DFT results

compound, symmetry, case, method, remark, engineering strain corresponding to the ideal tensile strength [%]
CuBe, "Pm-3m, cubic", under [111] uniaxial tensile stress, r²SCAN, not checked against measurements; in r2SCAN an instability sets in before the peak, 25
ZrSi2, Cmcm, "C49 structure, axes c < a < b, in tension along [100], other stresses relaxed", r²SCAN, not checked against measurements; in r2SCAN an instability sets in before the peak, 22.5
IrO2, "P42/mnm, tetragonal", "rutile-type structure, uniaxial tension along [001], other stresses relaxed", RPBE, not checked against measurements; in r2SCAN an instability sets in before the peak, 15
VAl3, "I4/mmm, tetragonal", "D022 structure, [110] tensile loading, all other stress components relaxed to zero", RPBE, not checked against measurements, 17.5